First-principles data

Formula & Space group & Method & Minimum optical phonon frequency ω$_{min}$ at the Γ point (imaginary modes negative) [cm^-1] \\
\hline
MoSeTe & P6$_3$mc, No. 186 & DFT (LDA) & 27.03 \\